First-principles data

HfO2:Sn (18.8 cat%) in the monoclinic P21/c phase, stress-free, one quasi-random Hf26Sn6O64 cell
functional: r2SCAN+rVV10
tr(ε^S)/3 (static, relative): 17.7
smallest eigenvalue of the static εr tensor at zero strain change: 14.2
intermediate principal static dielectric constant at constant strain: 18.0
largest principal static εr at constant strain: 21.0

HfO2 (polar orthorhombic, No. 29) doped with Y and Ta on 12.5% and 12.5% of the cation sites respectively, stress-free, one quasi-random Hf24Y4Ta4O64 cell
functional: DFT (LDA)
tr(ε^S)/3 (static, relative): 22.4
static dielectric constant along the long a axis at fixed strain: 20.1
clamped static relative permittivity along b: 24.9
εcc(0) at fixed strain, c being the polar axis: 22.2